DFT results

DFT-r2SCAN predicts that Ge on Al's site next to Zr on Al's site in wurtzite AlN [P63mc] (in its lowest form at each charge) (remark: not checked against measurements) has a relaxation volume (charge -1, Fermi level at the valence band top) of 16.4 Å³, a relaxation volume (charge -1, Fermi level at the conduction band bottom) of 9.7 Å³, a slope of the formation energy with tensile biaxial strain in the (001) plane (charge -1, Fermi level at the valence band top) of -412 meV/%, a slope of the formation energy with tensile strain under uniaxial stress along [100] (charge -1, Fermi level at the valence band top, minimum over orientations) of -148 meV/% and a slope of the formation energy with tensile strain under uniaxial stress along [100] (charge -1, Fermi level at the valence band top, maximum over orientations) of -146 meV/%. DFT-PBEsol predicts that interstitial Ar in α-quartz GeO2 [P3121] (in the lowest form on its migration path) (remark: not checked against measurements) has a relaxation volume (charge 0) of 38.7 Å³. DFT-r2SCAN predicts that P at the Te position in CdTe (cadmium(II) telluride) (lowest-energy configuration for each charge state) (remark: not checked against measurements) has a relaxation volume (charge -1, Fermi level at the valence band top) of -23.8 Å³, a relaxation volume (charge -1, Fermi level at the conduction band bottom) of -36.6 Å³, a slope of the formation energy with tensile biaxial strain in the (001) plane (charge -1, Fermi level at the valence band top) of 39 meV/% and a slope of the formation energy with tensile strain under uniaxial stress along [110] (charge -1, Fermi level at the valence band top) of 20 meV/%. DFT-HSE06 gives a pair made of Al at a substitutional site and N at a substitutional site in Ge (germanium) (lowest-energy configuration for each charge state) a relaxation volume (charge 0) of -27.0 Å³, a slope of the formation energy with tensile biaxial strain in the (001) plane (charge 0) of 159 meV/%, a slope of the formation energy with tensile strain under uniaxial stress along [110] (charge 0, minimum over orientations) of 75 meV/% and a slope of the formation energy with tensile strain under uniaxial stress along [110] (charge 0, maximum over orientations) of 81 meV/%. DFT-r2SCAN predicts that a pair made of C at the N position and C at the Si position in beta-trisilicon tetranitride (lowest-energy configuration for each charge state) (remark: not checked against measurements) has a relaxation volume (charge -3, Fermi level at the valence band top) of 5.2 Å³, a relaxation volume (charge -3, Fermi level at the conduction band bottom) of -1.7 Å³, a slope of the formation energy with tensile biaxial strain in the (001) plane (charge -3, Fermi level at the valence band top) of -81 meV/%, a slope of the formation energy with tensile strain under uniaxial stress along [100] (charge -3, Fermi level at the valence band top, minimum over orientations) of -105 meV/% and a slope of the formation energy with tensile strain under uniaxial stress along [100] (charge -3, Fermi level at the valence band top, maximum over orientations) of 67 meV/%. DFT-HSE06 gives a pair made of Ge at the Al position and Si at the Al position in α-aluminum(III) oxide (lowest-energy configuration for each charge state) (remark: not checked against measurements) a relaxation volume (charge 0) of 8.5 Å³, a slope of the formation energy with tensile biaxial strain in the (001) plane (charge 0) of -263 meV/% and a slope of the formation energy with tensile strain under uniaxial stress along [100] (charge 0) of -92 meV/%. DFT-PBEsol gives Ni on W's site next to a vacancy of W in W [Im-3m] (in the lowest form on its migration path) (remark: this method missed its lab check) a relaxation volume of -9.6 Å³. DFT-r2SCAN predicts that Al on Ti's site next to Y on Ti's site in anatase TiO2 [I41/amd] (in its lowest form at each charge) (remark: not checked against measurements) has a relaxation volume (charge 0) of 14.9 Å³, a slope of the formation energy with tensile biaxial strain in the (001) plane (charge 0) of -6 meV/%, a slope of the formation energy with tensile strain under uniaxial stress along [100] (charge 0, minimum over orientations) of -43 meV/% and a slope of the formation energy with tensile strain under uniaxial stress along [100] (charge 0, maximum over orientations) of 39 meV/%. DFT-r2SCAN gives F interstitial migration in Re (rhenium) [P63/mmc, hexagonal] (highest TS for [001] diffusion, F–Re coordination number 3) (remark: rough, from a coarse k-mesh) a relaxation volume of 11.5 Å³. DFT-r2SCAN gives a pair made of Mg at the Si position and a C vacancy in 4H-carborundum (lowest-energy configuration for each charge state) (remark: not checked against measurements) a relaxation volume (charge 0) of 4.4 Å³, a slope of the formation energy with tensile biaxial strain in the (001) plane (charge 0) of -117 meV/%, a slope of the formation energy with tensile strain under uniaxial stress along [100] (charge 0, minimum over orientations) of -61 meV/% and a slope of the formation energy with tensile strain under uniaxial stress along [100] (charge 0, maximum over orientations) of -39 meV/%. DD-r2SCAN predicts that a pair made of Li at the Mg position and Li at the Mg position in MgO (magnesium monoxide) (lowest-energy configuration for each charge state) (remark: not checked against measurements) has a relaxation volume (charge 0) of 1.6 Å³. DD-r2SCAN predicts that a pair made of Be at the B position and C at the As position in cubic boron monoarsenide (lowest-energy configuration for each charge state) (remark: not checked against measurements) has a relaxation volume (charge 0) of -9.6 Å³, a slope of the formation energy with tensile biaxial strain in the (001) plane (charge 0) of 134 meV/%, a slope of the formation energy with tensile strain under uniaxial stress along [110] (charge 0, minimum over orientations) of 45 meV/% and a slope of the formation energy with tensile strain under uniaxial stress along [110] (charge 0, maximum over orientations) of 87 meV/%.